DFT (PBEsol) run on ordered NbAs0.5P0.5 (Imm2, orthorhombic), neutral niobium vacancy (next to 2 As and 4 P), 36-atom simulation cell finished: average DOS within approximately ±0.4 eV of the Fermi level = 0.473 states/eV per atom
DFT (PBE) run on Nb1 O6 Sr2 Ti1 (P4/mmm, tetragonal) finished: average DOS within approximately ±0.4 eV of the Fermi level = 0.217 states/eV per atom
DFT (PBE) run on Al1 Cu1 Ni1 (P3m1, trigonal) finished: average DOS within approximately ±0.4 eV of the Fermi level = 0.596 states/eV per atom
rev-vdW-DF2 run on Al5 Mo1 (R-3c, rhombohedral), tungsten dopant on a molybdenum site, 12.5% W-doped finished: average DOS within approximately ±0.4 eV of the Fermi level = 0.245 states/eV per atom